First-principles data

With PBEsol, we obtain for a neutral vacancy on the As sublattice (site 5 of 6) in monoclinic InGa2Al3As6 (space group Pm, no. 6) (24-atom host supercell) (remark: doubtful) a total magnetization of the cell of 0.168 μB and a largest single-site spin moment (m_max) of 0.020 μB. Calculations on a neutral vacancy on the Zn sublattice in tetragonal ZnAl2Se4 (space group I-4, no. 82) (35-atom host supercell) with PBEsol yield a total magnetization of the cell of 1.999 μB and a largest single-site spin moment (m_max) of 0.325 μB. With LDA, we obtain for a neutral vacancy on the Ga sublattice (site 3 of 4) in trigonal ordered GaTe0.25Se0.25S0.5 (space group P3m1, no. 156) (32-atom host supercell) (remark: doubtful: the moment doesn't fit the electron count, so bands are partly filled on this k-mesh) a total magnetization of the cell of 0.626 μB and a largest single-site spin moment (m_max) of 0.069 μB. Calculations on an Al dopant on a Si site in 2H-SiC (space group P63mc, no. 186) (25% Al doping, -0.5% biaxial strain in the (0001) plane) with TPSS (remark: doubtful) yield a total magnetization of the cell of 0.211 μB and a largest single-site spin moment (m_max) of 0.095 μB. With RPBE, we obtain for an Al dopant on a Si site in monoclinic ordered Sn0.5Si0.5O2 (space group Pc, no. 7) (substitution level 1/4) a total magnetization of the cell of 1 μB and a largest single-site spin moment (m_max) of 0.450 μB. With LDA, we obtain for Ga substituting for Zn in zinc-blende ZnSe (space group F-43m) (1 in 16) (remark: doubtful) a total magnetization of the cell of 0.920 μB. With PBE, we obtain for an In dopant on a Sn site in rutile SnO2 (space group P42/mnm, no. 136) (substitution level 1/8) (remark: doubtful) a total magnetization of the cell of 0.157 μB and a largest single-site spin moment (m_max) of 0.015 μB. With PBE, we obtain for an Al dopant on a Si site (site 2 of 3) in trigonal PbSiC2 (space group P3m1, no. 156) (substitution level 1/9) (remark: doubtful) a total magnetization of the cell of 0.000 μB and a largest single-site spin moment (m_max) of 0.000 μB. Calculations on a Ga dopant on a Zn site (site 1 of 2) in 4H-ZnS (space group P63mc, no. 186) (substitution level 1/16) with r2SCAN+rVV10 (remark: doubtful: the moment doesn't fit the electron count, so bands are partly filled on this k-mesh) yield a total magnetization of the cell of 0.674 μB and a largest single-site spin moment (m_max) of 0.154 μB. Calculations on a neutral C interstitial in SnSi4C5 (space group P3m1) (30-atom cell) with HSE06@PBE yield a total magnetization of the cell of 2 μB and a largest single-site spin moment (m_max) of 0.243 μB. With SCAN, we obtain for a neutral Sn vacancy (site 3 of 3) in HfSn3O8 (space group Pmmm) (24-atom cell) a total magnetization of the cell of 4.001 μB and a largest single-site spin moment (m_max) of 0.525 μB. With LDA, we obtain for Nb substituting for Zr in monoclinic ZrO2 (space group P21/c) (25% Nb) (remark: doubtful: the moment doesn't fit the electron count, so bands are partly filled on this k-mesh) a total magnetization of the cell of 0.863 μB and a largest single-site spin moment (m_max) of 0.513 μB. With PBE0, we obtain for P substituting for S (site 5 of 5) in Sn4S7Se (space group Pm) (7.14% P) (remark: doubtful) a total magnetization of the cell of 0.498 μB and a largest single-site spin moment (m_max) of 0.148 μB. Calculations on a neutral vacancy on the In sublattice in hexagonal InAlS3 (space group P63/mmc, no. 194) (30-atom host supercell) with LDA (remark: doubtful: the moment doesn't fit the electron count, so bands are partly filled on this k-mesh) yield a total magnetization of the cell of 0.634 μB and a largest single-site spin moment (m_max) of 0.057 μB. Calculations on a neutral vacancy on the Ba sublattice in cubic ordered BaZr0.5Ti0.5O3 (space group Fm-3m, no. 225) (40-atom host supercell) with PBEsol (remark: doubtful: the moment doesn't fit the electron count, so bands are partly filled on this k-mesh) yield a total magnetization of the cell of 0.666 μB and a largest single-site spin moment (m_max) of 0.031 μB. Calculations on neutral Cr on the Au site in rhombohedral AuCrO2 (space group R-3m, no. 166) (28-atom host supercell) with revPBE yield a total magnetization of the cell of 26 μB and a largest single-site spin moment (m_max) of 3.536 μB. Calculations on a Pb dopant on an In site in tetragonal ordered Sc0.25In0.25Al0.5N (space group I-4, no. 82) (doped at 1 in 4, biaxially strained by -1% in the (001) plane) with PBE (remark: doubtful) yield a total magnetization of the cell of 0.054 μB and a largest single-site spin moment (m_max) of 0.010 μB. Calculations on a neutral Mg vacancy (site 3 of 3) in MgZnO2 (space group P3m1) (36-atom cell) with PBEsol (remark: doubtful: the moment doesn't fit the electron count, so bands are partly filled on this k-mesh) yield a total magnetization of the cell of 1.805 μB and a largest single-site spin moment (m_max) of 0.291 μB. With HSE06, we obtain for a neutral vacancy on the O sublattice (next to 1 Mn and 3 V) in rhombohedral Li2MnV3O8 (space group R3, no. 146) (28-atom host supercell) a total magnetization of the cell of 16 μB and a largest single-site spin moment (m_max) of 4.476 μB. Calculations on a neutral Cl vacancy in ReNCl4 (space group I4) (24-atom cell) with r2SCAN yield a total magnetization of the cell of 1 μB and a largest single-site spin moment (m_max) of 0.374 μB. With WC, we obtain for a neutral As vacancy (next to 4 In) in In2AlAs3 (space group I-4m2) (30-atom cell) (remark: doubtful: the moment doesn't fit the electron count, so bands are partly filled on this k-mesh) a total magnetization of the cell of 0.743 μB and a largest single-site spin moment (m_max) of 0.080 μB. Calculations on a neutral vacancy on the Cr sublattice in orthorhombic LiCrTiO4 (space group Imma, no. 74) (28-atom host supercell) with PBEsol (remark: doubtful: the moment doesn't fit the electron count, so bands are partly filled on this k-mesh) yield a total magnetization of the cell of 2.113 μB and a largest single-site spin moment (m_max) of 1.774 μB. With PBE, we obtain for neutral Ta on the Li site in rhombohedral ordered Na0.5Li0.5TaO3 (space group R3, no. 146) (40-atom host supercell) (remark: doubtful: the moment doesn't fit the electron count, so bands are partly filled on this k-mesh) a total magnetization of the cell of 0.738 μB and a largest single-site spin moment (m_max) of 0.073 μB. Calculations on an Ag dopant on a Zn site (site 3 of 3) in orthorhombic MgZn2O3 (space group Pmm2, no. 25) (12.5% Ag doping) with PBEsol+D3(BJ) yield a total magnetization of the cell of 0.998 μB and a largest single-site spin moment (m_max) of 0.283 μB. With WC, we obtain for a Ga dopant on a Si site (site 1 of 2) in monoclinic ordered Ge0.25Si0.75O2 (space group C2, no. 5) (substitution level 1/6) a total magnetization of the cell of 1 μB and a largest single-site spin moment (m_max) of 0.134 μB. With PBE, we obtain for a neutral vacancy on the Ga sublattice (site 3 of 3) in monoclinic ordered Ga1.5Al0.5O3 (space group Cm, no. 8) (30-atom host supercell) a total magnetization of the cell of 3 μB and a largest single-site spin moment (m_max) of 0.581 μB. With HSE06, we obtain for neutral Hg on the Se site in trigonal ordered Cd0.5Hg0.5Se0.5Te0.5 (space group P3m1, no. 156) (36-atom host supercell) a total magnetization of the cell of 0.000 μB and a largest single-site spin moment (m_max) of 0.000 μB. With HSE03, we obtain for neutral interstitial Li in cubic FeCr2O4 (space group Fd-3m, no. 227) (28-atom host supercell) a total magnetization of the cell of 9 μB and a largest single-site spin moment (m_max) of 3.141 μB. With LDA, we obtain for a Ge dopant on an As site in rhombohedral ordered InP0.75As0.25 (space group R3m, no. 160) (substitution level 1/4) (remark: doubtful: the moment doesn't fit the electron count, so bands are partly filled on this k-mesh) a total magnetization of the cell of 0.557 μB and a largest single-site spin moment (m_max) of 0.152 μB. With PBEsol, we obtain for a neutral vacancy on the Fe sublattice in marcasite FeTe2 (space group Pnnm, no. 58) (24-atom host supercell) (remark: doubtful: the smearing may have much effect on the result) a total magnetization of the cell of 0.008 μB and a largest single-site spin moment (m_max) of 0.002 μB. Calculations on a neutral vacancy on the In sublattice in rhombohedral ScInAl2O6 (space group R3, no. 146) (40-atom host supercell) with PBE yield a total magnetization of the cell of 3 μB and a largest single-site spin moment (m_max) of 0.297 μB. With r2SCAN, we obtain for a Sn dopant on a Cr site in a sheet of CrOCl (substitution level 1/8) a total magnetization of the cell of 20 μB and a largest single-site spin moment (m_max) of 2.409 μB.